Compound & Space group & Method & Result \\
\hline
monoclinic BiSn4TeSe2 & P2/m & r2SCAN+rVV10 & minimum tin–selenium bond distance d_min 2.99 Å; minimum bismuth–tin bond distance d_min 3.10 Å; minimum tin–tellurium bond distance d_min 3.12 Å \\
YHfP2 & R-3m & r²SCAN & number of electrons in occupied 4d states per Y atom 2.1; number of electrons in occupied 5d states per Hf atom 2.9; number of electrons in occupied 3p states per P atom 3.9; occupied P 3p band center relative to the Fermi level -3.74 eV \\